The band of the antisymmetric Si-O stretch of OH bonded to Si (mixed with the bend of OH bonded to Si; 2 modes per cell) at the reacting site before the step O-H* + HfCl4 → O-HfCl3* + HCl on (0001) surface of α-quartz SiO₂ bearing 9.7 geminal silanols per nm² (computational cell 1.4 nm² in area) was studied in rev-vdW-DF2 (remark: not checked against measurements), where its infrared intensity I⊥ (per cell, field perpendicular to the surface plane) equals 1.7 km/mol. Within r2SCAN, V on Si's site at the Si core of the Frank partial of vacancy type in SiC (space group P63mc) (4H polytype, Burgers vector 1/4[0001], line along ⟨11-20⟩, fault plane (0001), lowest core structure found, one defect per 12.3 Å of line) (remark: this method missed its lab check in Si) is found to have a dislocation binding energy of the defect with charge 0, positive if attractive of 1.25 eV, a dislocation binding energy of the defect with charge +1, positive if attractive of 1.15 eV and a dislocation binding energy of the defect with charge -1, positive if attractive of 1.40 eV. Within r²SCAN+rVV10, the reaction Sn(NMe2)4 → Sn(NMe2)3* + NMe2* (dissociative adsorption) on clean wurtzite ZnO(101̄0) surface (slab model with a 1.34 nm² lateral cell) (remark: this method missed its lab check on barriers; a lower path may exist; crowded by its periodic images; the saddle may be that of another motion) is found to have a ΔE‡ (from the adsorbed state) of 1.58 eV and a transition-state energy relative to the separated reactants of -2.01 eV. substitutional Pd at a top-layer Si site of the Si-terminated CoSi₂(111) surface was studied in RPBE on rescaled rev-vdW-DF2 geometries (remark: the same calculation in rev-vdW-DF2 missed its lab check on pure metals; the thin clean slab is slightly more stable with its upper planes slid), where its ΔE_sub (Pd from Pd(s), Si to Si(s)) equals 0.81 eV and its E_seg (vs. equivalent site 6.1 Å deep, negative when this site is preferred) equals 0.04 eV. Cl substituting for Ni at the coincidence interface of Si-terminated NiSi₂(111) with Ta-terminated WC-type TaN(0001) (solute at the most open of the Ni sites, 0.88 nm² of interface per solute, matching 7:12 surface unit cells, rotated 10.9°, TaN at -1% and -1% strain) was studied in r2SCAN (remark: not checked against measurements; an idealized interface, with no sites tried inside the TaN; the solute relaxes over 1 Å off that site), where its segregation energy relative to a substitutional site in bulk NiSi₂ (negative = favorable segregation) equals -2.60 eV. Within r2SCAN, a Ga atom (bonded to 5 O; to 6 O without the defect; 2.29 Å from the defect) at an O vacancy with one H 2.6 Å away (charge -1; as H on metal; the missing O was bonded to 4 Ga; the metals nearest to the vacant site are Ga at 1.5 Å, Ga at 1.8 Å, Ga at 2.3 Å, Ga at 2.3 Å and Ga at 3.3 Å) in Ga₂O₃ with an amorphous structure (remark: such values missed their lab check; a learned potential made the glass; metals trap two of the electrons) is found to have a C_Q(⁷¹Ga) of -18.3 MHz and a ηQ of 0.19. An O atom (bonded to 2 Ga and 1 Zn; 3.01 Å from the defect) at an O vacancy holding one H (charge -1; as H on metal; the missing O was bonded to 3 Ga; nearest metals Ga at 1.5 Å, Ga at 1.5 Å, Ga at 1.8 Å, Ga at 3.3 Å and Ga at 3.5 Å) in amorphous Ga-Zn oxide (Ga:Zn = 5:1) was studied in LAK on r²SCAN geometries (remark: such values missed their lab check; a learned potential made the glass; metals trap two of the electrons), where its ¹⁷O C_Q equals 5.36 MHz. A Zr atom occupying a Hf lattice site complexed with a Sn atom occupying a Hf lattice site (Zr_{Hf}–Sn_{Hf}) in monoclinic HfO₂ (charge -1, spin 1/2, about C1 symmetry, nucleus: O with 3 Hf at 2.11 to 2.20 Å and 1 Sn at 2.36 Å, 2.36 Å from the atom with the most spin) was studied in DD-PBE0 on HSE06 geometries (remark: this charge is never the stable one), where its isotropic hyperfine interaction with the oxygen-17 nucleus equals -50.1 MHz, its anisotropic part b of the ¹⁷O hyperfine interaction (A∥ = a_iso + 2b) equals -7.49 MHz, its electric quadrupole interaction constant eQV_zz/h of O-17 equals -0.73 MHz and its Voronoi spin population of the atom equals 0.062 electrons. Within HSE06 on r²SCAN geometries, an O atom (bonded to 3 Ga; 2.10 Å from the defect) at an O vacancy (charge 0; the missing O was bonded to 1 In and 2 Ga; nearest metals Ga at 1.6 Å, In at 1.7 Å, Ga at 1.9 Å, Ga at 3.0 Å and Ga at 3.4 Å) in amorphous ternary oxide containing indium and gallium in a mole ratio of 1 to 2 (remark: such values missed their lab check; a learned potential made the glass) is found to have a ¹⁷O C_Q of 4.97 MHz. Within r²SCAN+rVV10, the (001) surface of monoclinic WO₃, bare at first, then loaded with 0.9 HF per nm² (periodic surface cell, 1.08 nm² in area) is found to have a mean Bader net atomic charge of added fluorine atoms bonded to 1 hydrogen and 1 tungsten of -0.75 e, a mean fluorine–tungsten bond length for newly added fluorine bonded to 1 hydrogen and 1 tungsten of 2.326 angstrom and a mean F-H bond length for added F bonded to 1 H and 1 W of 0.987 angstrom. bulk AlP (F-43m) in which 1.56% of the aluminum sites are occupied by silicon (impurity density 3.8×10²⁰ cm⁻³) (periodically doped with neutral impurities, r2SCAN cell parameters from before doping, excluding SOC) was studied in LAK on r²SCAN geometries (remark: not checked against measurements), where its EF − E_CBM of the pure host at equal electron concentration with a homogeneous compensating background charge equals 0.214 eV. Within r²SCAN+rVV10, InGaZnO₄ (amorphous, initially bare) after HCl adsorption to a surface coverage of 7.7 per square nanometer (periodic surface cell, 1.16 nm² in area) (remark: a rebuilt layer, which a real surface needn't reach; from a provisional projection; one patch of a glass that a learned potential made) is found to have an ICOHP before modification, averaged over the intact back bonds between O and lifted surface Zn bound to 3 added Cl of -0.96 eV and a mean ICOHP per surviving Zn–O back bond on the modified surface (lifted surface Zn bonded to 3 of the added Cl atoms) of -1.63 eV. a single In adatom on monolayer 1T-PtSe2 (unreacted with the surface) was studied in r²SCAN+rVV10 (remark: this method missed its lab check), where its E_bind vs. free atom (> 0 if bound) equals 1.82 eV. The reaction Ti-O + CH3OH → Ti-OCH3 + H-O of one molecule with one Ti-O bond in amorphous TiO2 (at one 1.95 Å bond picked as typical, with the attacked Ti bonded to 6 O, and the leaving O to 3 Ti at angles of 107° and 135° to the bond) was studied in PBE0-D3(BJ) on r²SCAN+rVV10 geometries (remark: not checked against measurements; a learned potential made the glass; other bonds change too; the search is unsure in glasses with a metal), where its initial-state energy (molecule next to the bond) referenced to the free gas and the bare glass equals 2.81 eV. A surface O atom (bonded to 2 Al, and to W of the adsorbate; 0.2 Å above the adsorbate-free surface's top heavy atom) beside reacted WOCl4 (split into Cl2OW (on Al and O) and 2 × Cl (on Al)) on bare, unpassivated (0001) surface of the α polymorph of Al₂O₃ (at a coverage of 0.73/nm²) was studied in r²SCAN ΔSCF on r²SCAN+rVV10 geometries (remark: its lab check passed, but had no case like this; other products may be lower), where its BE(O 1s) relative to E_vac of the surface prior to adsorption (single-line experimental calibration) equals 536.91 eV, its O 1s BE shift from the substrate signal equals 1.57 eV, its initial-state O 1s chemical shift referenced to the substrate signal equals 1.94 eV and its O 1s core-level shift from the substrate line (final-state part only) equals -0.37 eV. Within HSE06, V_As near the HfO₂/GaAs(110) interface (IF 1, upper (110) GaAs face against HfO₂, depth 7.1 Å in GaAs, NN: 4 Ga) (remark: one site in one model; one charge is only metastable; this method missed its lab check) is found to have an E(+2/+1) − EV, with EV of amorphous HfO₂ of 3.08 eV and a (+2/+1) charge transition level below the CBM of amorphous HfO₂ of 2.48 eV.